Simulation summary

compound	system	functional	r_B–Cl (bond formed during the reaction) [Å]	B-Cl MBO (bond formed on reaction)
transition structure for formation of WO₂BrCl and BBr₂Cl via gas-phase ligand exchange of WO₂Cl₂ with BBr₃	singlet PES, step 2/2	ωB97X-D3(BJ)	1.84	1.01